Simulation summary

| crystal | system | method | remark | result |
|---|---|---|---|---|
| the reaction PO* → O* + P* on Si-terminated NiSi2(111) | - | harmonic transition-state theory on RPBE//rev-vdW-DF2 | - | log10(k_f/s⁻¹) at 200 °C 5.7; log10(k_f/s⁻¹) at 300 °C 7.1; log10(k_f/s⁻¹) at 400 °C 8.0; log10 of the backward rate constant in site⁻¹ s⁻¹ at 300 °C and unit coverages 6.3 |
| splitting of CH2C(O)CHNCHO* into co-products OCHNCHCO* and CH2* on the (111) face of copper | - | harmonic transition-state theory on r2SCAN+rVV10//rev-vdW-DF2 | the same calculation in rev-vdW-DF2 missed its lab check on barriers | log10(k_f/s⁻¹) at 200 °C -0.6; log10(k_f/s⁻¹) at 300 °C 1.9; log10(k_f/s⁻¹) at 400 °C 3.6; log10 of the backward rate constant in site⁻¹ s⁻¹ at 300 °C and unit coverages 12.0 |
| reaction CH2CHC* + O* → CHCHC* + OH* on the Rh(111) surface | - | harmonic transition-state theory on r2SCAN+rVV10//rev-vdW-DF2 | the same calculation in rev-vdW-DF2 missed its lab check on barriers; the slab's lower magnetic state isn't used | log10(k_f/s⁻¹) at 200 °C, per site at unit coverages -0.5; log10(k_f/s⁻¹) at 300 °C, per site at unit coverages 1.9; log10(k_f/s⁻¹) at 400 °C, per site at unit coverages 3.6; log10 of the backward rate constant in site⁻¹ s⁻¹ at 300 °C and unit coverages 3.0 |
| CH2N* → HCN* + H* on the Si-terminated C54-TiSi2(111) surface | - | harmonic transition-state theory on r2SCAN+rVV10//rev-vdW-DF2 | the same calculation in rev-vdW-DF2 missed its lab check on barriers | log10(k_f/s⁻¹) at 200 °C 7.7; log10(k_f/s⁻¹) at 300 °C 8.6; log10(k_f/s⁻¹) at 400 °C 9.3; log10 of the backward rate constant in site⁻¹ s⁻¹ at 300 °C and unit coverages 9.0 |
| CH2CO* dissociation to CH2C* + O* at the (110) surface of molybdenum | - | harmonic transition-state theory on r2SCAN+rVV10//rev-vdW-DF2 | the same calculation in rev-vdW-DF2 missed its lab check on barriers | log10(k_f/s⁻¹) at 200 °C 8.9; log10(k_f/s⁻¹) at 300 °C 9.7; log10(k_f/s⁻¹) at 400 °C 10.2; log10 of the backward rate constant in site⁻¹ s⁻¹ at 300 °C and unit coverages -6.2; log10 of the reactive sticking probability at 300 °C 0.0 |
| reaction IrO(MeCp)* → Ir(MeCp)* + O* on Ir(111) | - | harmonic transition-state theory on r2SCAN+rVV10//rev-vdW-DF2 | the same calculation in rev-vdW-DF2 missed its lab check on barriers | log10(k_f/s⁻¹) at 200 °C 8.0; log10(k_f/s⁻¹) at 300 °C 9.1; log10(k_f/s⁻¹) at 400 °C 9.9; log10 of the backward rate constant in site⁻¹ s⁻¹ at 300 °C and unit coverages 5.2 |
| AlFI2* → AlFI* + I* on Al/Ni-terminated NiAl(110) | - | harmonic transition-state theory on rev-vdW-DF2 | this method missed its lab check on barriers; a bond is so stretched that an adsorbate may be little more than its pieces | log10(k_f/s⁻¹) at 200 °C 10.8; log10(k_f/s⁻¹) at 300 °C 11.1; log10(k_f/s⁻¹) at 400 °C 11.3 |
| the reaction Co(acac)2* → Co(CH3C(O)CHC(CH2)O)(acac)* + H* on Co(0001) | acac: acetylacetonate | harmonic transition-state theory on rev-vdW-DF2 | this method missed its lab check on barriers; it probably has a faster way to split | log10(k_f/s⁻¹) at 200 °C 10.5; log10(k_f/s⁻¹) at 300 °C 10.9; log10(k_f/s⁻¹) at 400 °C 11.2; log10 of the backward rate constant in site⁻¹ s⁻¹ at 300 °C and unit coverages 7.0; log10 of the reactive sticking probability at 300 °C 0.0 |